DFT results

* TaN (tantalum nitride) (P6̄m2, no. 187), WC structure, uniaxial tensile stress along [21̄1̄0] superimposed on a constant 2 GPa hydrostatic tension, stress and strain measured from the hydrostatically prestressed state: PBEsol (remark: not checked against measurements) theoretical tensile strength, taken at the first true-stress peak 64.0 GPa, engineering tensile strain at peak stress 25 %
* bcc Mo Σ3(111)[11̄0] symmetric tilt grain boundary with interstitial N, GB coverage: 1 N/(0.17 nm²), loading: tension along the GB normal, T: 0 K, lateral lattice: fixed, bicrystal: 30 sites, min. width: 4.5 Å, GB spacing: 14 Å: PBEsol (remark: not checked against measurements; a rearranged structure's, as it gave way in part first, so it may depend much on the loading steps; usually a few % past an instability) ideal tensile strength (maximum normal stress) 37.1 GPa